Simulation summary

* aluminium phosphide (Pbam, No. 55): r2SCAN meta-GGA volume 20.8 Å³ per atom
* Al5 Au1 Er6 O18 (P21, No. 4), non-spin-polarized: r2SCAN0 (remark: 4f levels left out) calculated band gap 3.97 eV